Calculated properties

We ran r2SCAN on an O atom (neighbours Ga at 1.87 Å (which has 4 O), Ga at 1.93 Å (4 O), Ga at 2.01 Å (4 O); 1.69 Å from the defect) at an O vacancy (charge +2; the missing O was bonded to 3 Ga; nearest metals Ga at 1.7 Å, Ga at 2.1 Å, Ga at 2.2 Å, Ga at 2.4 Å and Ga at 3.2 Å) in amorphous indium gallium oxide with an atomic In:Ga ratio of 1:5 (remark: such values missed their lab check; a learned potential made the glass) and found that its ¹⁷O quadrupolar coupling constant C_Q is 5.96 MHz and its quadrupolar asymmetry is 0.23.

We ran optB88-vdW//rev-vdW-DF2 on SiH2F2* → SiHF2* + H* on the Si-terminated TaSi2(10-12) surface (remark: not checked against measurements) and found that its Δ_rE for separately adsorbed species is -0.22 eV.

When P42/nmc ZrO2 in which germanium atoms grouped on neighbouring sites replace 12.5% of the host cations (no applied stress or strain, modeled with a Zr28Ge4O64 cell) is calculated with r2SCAN+rVV10, the crystal volume per cation-sublattice site is 33.23 Å3.

We ran r2SCAN on interstitial Ta in monoclinic HfO2 [P21/c] (net spin 0 μB at charge +5 and 1 μB at charge +4) (remark: the same atoms are lower as another defect; an unsure charge correction; from an extrapolated curve; such barriers missed their lab check, and real ones can be far lower) and found that its classical barrier for electron capture at charge state +5 (configuration-coordinate diagram) is 1.45 eV.

When I on Te's site in rhombohedral Sb2Te3 [R-3m] (on the 6c site with 3 Sb neighbours at a mean 3.00 Å, with the pure elements as reservoirs) is calculated with r2SCAN+rVV10 with HSE06 band edges (remark: an unsure finite-size correction; not checked against measurements), the formation energy with the Fermi level at midgap is 0.08 eV and the lowest-formation-energy charge state at midgap is 1 e.

When Si on the Al site at the coincidence interface between RuAl(110) and N-terminated TiN(111) (areal solute density 1/1.64 nm⁻², commensurate 13:21 surface cells, θ = 11.3°, ε(TiN) = 1.7%, -1.2%) is calculated with PBEsol (remark: the same calculation in r2SCAN missed its lab check; an idealized interface, with no sites tried inside the TiN), the change in ideal work of separation per segregant atom, Rice-Wang thermodynamic model, segregant on the RuAl fracture surface (negative if embrittling) is -0.06 eV.

When 2H-MoS2 (P63/mmc) substitutionally doped with niobium to 3.7×10²⁰ cm⁻³ (2% of the molybdenum sites) (layered crystal in bulk form, neutral dopant superlattice, r2SCAN+rVV10 cell parameters of the undoped host, SOC excluded) is calculated with r2SCAN on r2SCAN+rVV10 geometries (remark: not checked against measurements), the scattering potential of the dopant for valence band holes (product of cell volume and r.m.s. matrix element, wave vector change 0.46 Å⁻¹, 0.31 eV from the band edge) is 100 eV Å³.

When O vacancy in amorphous In–Ga–Zn–O with a cation ratio In:Ga:Zn of 4:2:3 (mean over samples) is calculated with DD-PBE0 (remark: a learned potential made the glass; not checked against measurements), the energy of the conduction band minimum relative to the (+2/0) transition level, between each charge state's most favourable site is 0.08 eV.

When the etch step (*O)SiF3 + H2O(g) → *OH + SiF3(OH)(g) (H2O breaking the last Si-O back bond) on (101) surface of α-cristobalite SiO2 with a single-silanol density of 4.9 nm⁻² (periodic slab with a lateral area of 1.63 nm²) is calculated with HSE06-D3(BJ)//r2SCAN+rVV10 with a ωB97M-V cluster correction (remark: not checked against measurements), the energy change on adsorption of the intact reactant (negative if bound) is -0.54 eV, the ΔE_rxn with reactants and products at infinite separation is 0.40 eV, the reaction energy before product desorption (relative to isolated reactants) is -0.29 eV and the energy required to desorb the volatile reaction product is 0.69 eV.

When niobium digermanide [P6222] (r2SCAN-relaxed structure) is calculated with PBEsol + Boltzmann transport with a constant mean free path (remark: the same calculation in r2SCAN missed its lab check), the apparent carrier conc. n_Hall at 295 K (from magnitude of avg. R_H) is 2.66 ×10²² cm⁻³ and the Hall mobility μ_H at 295 K per nanometer of mean free path is 1.34 cm²/(V s).

When wurtzite AlN with Ga replacing Al at the 180° domain wall on (21-30) (IDB* model, kink interval 2½ cells, step mechanism: kink motion, charge: 0, wall area per defect: 82 Å²) is calculated with HSE06 on r2SCAN+rVV10 geometries (remark: not checked against measurements), the defect binding energy at the domain wall, where positive values favour binding is 0.002 eV and the energy difference between the two domains (absolute value) is 0.000 eV.

We ran r2SCAN on a freestanding nanowire (growth direction [001], diameter 0.59 nm) of iridium monosilicide [Pnma] (12 atoms per unit cell, composition Ir6Si6) (remark: partly reconstructed from the ideal cut; magnetic here, unlike the bulk, perhaps spuriously; its moments gain little, and may vanish with more k-points) and found that its DOS at E_F is 0.343 states/(eV atom).

When the Σ29 (520)[001] symmetric tilt grain boundary in diamond-cubic Si is calculated with HSE06 (remark: not checked against measurements), the W_sep (work of separation) is 2.71 J/m^2.

When gaseous IrCl3 (name: iridium trichloride) is calculated with ωB97M-V//ωB97X-D3(BJ) (remark: not checked against measurements), the vertical ionization potential is 9.90 eV and the electron affinity at the fixed neutral geometry is 3.29 eV.

We ran PBE0-D3(BJ) on gaseous Zr(nPr)4 and found that its permanent electric dipole moment is 0.37 D, its ε_HOMO is -6.66 eV, its calculated ε_LUMO − ε_HOMO is 5.85 eV, its zero-point vibrational energy is 962.0 kJ mol⁻¹, its S⦵(298 K) is 643 J/(mol K) and its harmonic frequency of the strongest IR band is 3115 cm⁻¹.

When an adlayer of atomic H on Al/Cu-terminated θ-CuAl2(101) (simulation cell of 1.41 nm² in the surface plane) is calculated with optB88-vdW//rev-vdW-DF2 (remark: not checked against measurements; the surface itself rearranges; lies above a mixture of thinner and denser layers in rev-vdW-DF2), the average formation energy per adsorbate at a coverage of 10.7 nm⁻², relative to gas-phase H2 is -0.10 eV and the average formation energy per adsorbate at a coverage of 12.8 nm⁻², relative to gas-phase H2 is -0.11 eV.

When an O atom (bonded to 1 In, 1 Ga and 2 Zn; 3.25 Å from the defect) at an O vacancy (charge +2; the missing O was bonded to 1 In and 2 Zn; nearest metals In at 2.2 Å, Zn at 2.4 Å, Zn at 2.5 Å, Ga at 2.7 Å and Ga at 2.8 Å) in InGaZnO4 in the amorphous phase is calculated with r2SCAN (remark: such values missed their lab check; a learned potential made the glass), the ¹⁷O quadrupolar coupling constant C_Q is -1.65 MHz and the quadrupolar asymmetry is 0.81.

When the aqueous cleavage of the Ge-Si bond of Ge(OH)3-SiH3 (a cluster model of SiGe) by HF2⁻ (3 further explicit waters, etchant at 1 mol/L, associative path) is calculated with ωB97M-V/SMD//B3LYP-D4 (remark: this method missed its lab check; the change with temperature is unreliable; ωB97M-V's barriers for Ge and SiGe are far above those from measured etch rates), the Gibbs free energy barrier at 80 °C (largest rise from the reactants or any preceding minimum) is 173.7 kJ mol⁻¹ and the log10 of the Eyring rate constant per bond (s⁻¹) at 80 °C and 1 M etchant is -12.8.

We ran r2SCAN on (Mg, Ge)-codoped w-AlN with Mg on 25% and Ge on 25% of cation sites (stress-free, Al24Mg12Ge12N48 SQS supercell, one configuration) and found that its basal-plane static dielectric constant at fixed strain is 8.54 and its κ_33 (static, fixed strain) is 9.68.

When [1-210]-tilt (10-17) symmetric grain boundary in hexagonal close-packed ruthenium is calculated with RPBE (remark: not checked against measurements), the W_sep (work of separation) is 3.80 J/m^2.

We ran optB88-vdW//rev-vdW-DF2 on scission of surface-bound Zn(C2H5)2 into surface-bound Zn(C2H5) and C2H5 on Mo(110) (remark: this method puts whole depositions too far uphill) and found that its Δ_rE for separately adsorbed species is -0.76 eV.

We ran r2SCAN+rVV10 on Al_Mo in 2H-molybdenum diselenide [P63/mmc] and found that its shortest Al–Se separation, defect charge -3 is 2.51 Å and its aluminum displacement from the lattice site in the -3 charge state is 0.02 Å.

We ran r2SCAN on RPBE geometries on Ge_Ni at the 1/2⟨110⟩ edge dislocation in nickel [Fm-3m] (1/2⟨110⟩(111) slip system, dislocation line along ⟨112⟩, one defect every 8.7 Å along the dislocation) (remark: this method missed its lab check) and found that its E_b to the dislocation, positive if attractive is 0.24 eV.

When dissociative electron attachment to gas-phase CrO2Cl2 yielding O⁻ and CrOCl2 is calculated with r2SCAN-D4//ωB97X-D3(BJ) (remark: not checked against measurements; the double hybrid and the other functionals disagree), the E_th (thermochemical, 0 K) is 3.19 eV.

When gaseous ZrCl3(OtBu) (name: (tert-butoxo)trichlorozirconium) is calculated with ωB97M-V without VV10//ωB97X-D3(BJ) (remark: not checked against measurements), the mean static electronic polarizability volume α′ is 20.4 Å3.

We ran PBEsol on Bi-doped polar orthorhombic HfO2 (Pca2₁) with Bi on 6.25% of cation sites and charge-compensating vacancies on 1.56% of O sites (stress-free, Hf30Bi2O63 SQS supercell, one configuration) (remark: not checked against measurements) and found that its a-axis lattice parameter is 5.262 Å, its lattice constant b is 5.035 Å and its unit-cell parameter c is 5.076 Å.

When a C atom (bonded to 3 H and Al) of intact adsorbed AlMe3 on clean TiN(100) (surface concentration Γ = 0.86 nm⁻²) is calculated with RPBE ΔSCF on r2SCAN+rVV10 geometries (remark: its lab check passed, but had no case like this; the hole is probably overscreened in this small cell), the BE(C 1s) relative to the Fermi edge with single-line experimental calibration is 284.34 eV.

We ran ωB97M-V/SMD//B3LYP-D4 on the first TS of the aqueous ZrF3-OZr(OH)3 + HF reaction (Zr-O bond breaking, cluster model of ZrO2) (3 further explicit waters, etchant at 1 mol/L, a path on which the metal first binds the new group; at this point: Zr-F forms and H transfer) and found that its Zr–O(leaving group) Wiberg bond index is 0.46, its IAO charge on the central Zr atom is 1.93 e, its partial charge on the leaving oxygen from intrinsic atomic orbital analysis is -0.82 e and its Wiberg bond index of the forming Zr–F bond is 0.05.

When an O atom (bonded to 2 In and 2 Ga at 1.92 to 2.26 Å) in amorphous indium gallium oxide with an atomic In:Ga ratio of 2:1 (pristine structure from quench run 2) is calculated with r2SCAN (remark: such values missed their lab check; a learned potential made the glass), the ¹⁷O quadrupolar coupling constant C_Q is 1.77 MHz and the quadrupolar asymmetry is 0.65.

We ran r2SCAN on O interstitial migration in titanium disilicide [Cmcm] (at the energy maximum along the (010) in-plane migration path, 3 Si and 1 Ti around O) (remark: rough, from a coarse k-mesh) and found that its V_rel is 11.4 Å3.

When Al-doped polar orthorhombic HfO2 (Pca2₁) with Al on 12.5% of cation sites and charge-compensating vacancies on 3.12% of O sites ((001) film, +2% biaxial strain, one Hf28Al4O62 SQS) is calculated with r2SCAN+rVV10 (remark: not checked against measurements; a more distorted form of the stress-free polar phase is lower), the a-axis lattice parameter is 5.353 Å, the lattice constant b is 5.073 Å and the unit-cell parameter c is 4.977 Å.

When the dissociation of gaseous GeH2(AsH3) into GeH2 and AsH3 is calculated with CCSD(T)//ωB97X-D3(BJ) (remark: not checked against measurements), the bond dissociation energy at 0 K is 0.64 eV.